AgZn2WO6 (space group P1) by DFT (r2SCAN) (remark: Some of its fitted couplings may be false, so none of these values can be relied on) → Curie-Weiss temperature θ_CW -4.0 K